Computed values

AgZn2GaO4 (I-42m), V_Zn; HSE06 (remark: further charges may be stable); acceptor level (0/-1) above Ev: 0.93 eV; acceptor level (0/-1) below Ec: 0.71 eV; double acceptor level (-1/-2) above Ev: 1.30 eV; double acceptor level (-1/-2) below Ec: 0.34 eV
Ba3(AsO4)2 (01-12) (R-3m), terminated by O over Ba; r2SCAN; ESS − EV (filled surface states): 0.67 eV; unoccupied surface-state depth (Ec − Ess): 0.17 eV; mean in-plane tensile surface stress: 1.1 N/m
Hg3CdS4 (I-42m), Hg_i, in the growth that favours it most; r2SCAN+rVV10 with HSE06 band edges (remark: further charges may be stable); E_form at the VBM (q = +2): -0.18 eV; E_form at the VBM (q = +1): 0.63 eV; E_form at the VBM (q = 0): 1.45 eV
SrPO3F (010) (P21/c), terminated by O over O, from the bulk band edges; HSE06; ionisation energy: 8.57 eV
ThNI (P4/nmm), interstitial N; r2SCAN+rVV10 with HSE06 band edges; transition level (-1/-3) above Ev: 3.35 eV; transition level (-1/-3) below Ec: 0.36 eV
Mg5Te4Se (10-10) (P3m1), terminated by Mg5Te3Se2 over Mg5Te5, from the bulk band edges; HSE06; E_vac − E_CBM: 3.42 eV
ScAl3N4 (Cm), V_Al, site 2a at 0.24 0 0.9; HSE06; triple acceptor level (-2/-3) above Ev: 2.66 eV; triple acceptor level (-2/-3) below Ec: 2.36 eV
InS (R-3m); r2SCAN+rVV10; single-layer thickness (outermost atoms, center to center): 5.15 Å; lattice strain on going from bulk to free-standing monolayer: -0.3 %; bulk interlayer spacing: 8.14 Å; shortest interlayer contact distance d_min: 3.75 Å
cubic Laves phase SrRh2 (100), terminated by half a plane of Rh over Sr; r2SCAN; out-of-plane displacement of outer rhodium atoms (positive away from the slab centre): -0.30 Å
Ti3Sn7O20 (Cmmm), Al on Sn's site, site 2c at 0.5 0 0.5; HSE06 (remark: further charges may be stable); acceptor level (0/-1) above Ev: 0.43 eV; acceptor level (0/-1) below Ec: 3.28 eV
(SbxBi1−x)2Se3 (x = 0.125) (Pnma), random solid solution; HSE06; conduction band edge near k = (0, 0.14, 0) relative to the VBM: 1.58 eV; conduction band edge near k = (0.27, 0.29, 0) relative to the VBM: 1.62 eV; Eg to the CB edge at the BZ-boundary k-point (0.5, 0, 0): 1.85 eV
okayamalite (Ca2SiB2O7), B_Si; r2SCAN with HSE06 band edges (remark: further charges may be stable); full width at half maximum of the emission band at 300 K for electron capture at charge 0: 0.94 eV
CdI2-type MgI2 (10-11) (P-3m1), terminated by I over Mg, from the bulk band edges; r2SCAN+rVV10; ionisation energy: 7.12 eV
perovskite BaZrS3 (010), terminated by BaS over S, from the bulk band edges; HSE06; ionisation energy: 4.56 eV
RbTmO2 (R-3m), H_i; r2SCAN with HSE06 band edges (remark: 4f levels left out); transition level (+1/-1) above Ev: 3.62 eV; transition level (+1/-1) below Ec: 1.54 eV
Sr3Sc2O6 (I4/mmm), Sr_Sc; r2SCAN with HSE06 band edges; zero-phonon line energy E_ZPL for capture of an electron by the defect with charge 0: 3.21 eV; structural relaxation energy after a defect of charge 0 captures an electron: 1.34 eV; average phonon energy for electron capture in charge state 0: 40 meV; S (Huang–Rhys, lower bound) for e⁻ capture at q = 0: 33.3; classical ΔEb for nonradiative electron capture at charge 0: 0.65 eV; vertical emission energy for radiative electron capture by the 0 state: 1.87 eV
zircon-type HfSiO4, Y_Hf–N_O pair; HSE06 (remark: shallow levels aren't counted); lowest stable charge state q_min: -2 e
CsSi(P2O7)F (P21), F_O, site 2a at 0.3 0.39 0.41, in the growth that favours it most; r2SCAN with HSE06 band edges; formation energy (EF = Eg/2): 1.00 eV
Li13Sn5 (10-10) (P-3m1), terminated by Li4Sn2 over Li5Sn; r2SCAN; E_surf: 0.86 J/m²
WO(P2O7) (C2/m), O vacancy, site 8j at 0.11 0.26 0.11; DD-RSH-CAM; double donor level (+2/+1) above Ev: 3.36 eV; double donor level (+2/+1) below Ec: 2.03 eV
Cd2SnSiAs4 (I-4), Al_Sn; r2SCAN+rVV10 with HSE06 band edges; acceptor level (0/-1) above Ev: 0.02 eV; acceptor level (0/-1) below Ec: 0.90 eV
SrAu2O4 (I41/a), Au on Sr's site; r2SCAN with HSE06 band edges; photoluminescence linewidth at 300 K for recombination of a valence-band hole with the defect in charge state -1: 0.28 eV
Ag6SiO4(SeO4) (I41/amd), Al on Si's site; r2SCAN with HSE06 band edges; number of unpaired electrons per defect of charge 0: 1; number of unpaired electrons per defect of charge -1: 0.00
polar orthorhombic HfO2 (Pca21), V_O-mediated F_O diffusion, q=+1; HSE06 (remark: At the highest saddle the closed shell isn't the lowest electronic state; If the spin changes on the way, to 2 unpaired electrons, the barrier in r2SCAN could be as low as 2.42 eV; If the spin changes on the way, to 2 unpaired electrons, the barrier in HSE06 could be as low as 2.57 eV; In r2SCAN, in the smaller cell, this record's own spin lies at only 1.73 eV at the highest saddle of the path with 2 unpaired electrons); migration barrier Em in the [0 0 1] direction: 2.88 eV; max. ETS over solute jumps: 2.83 eV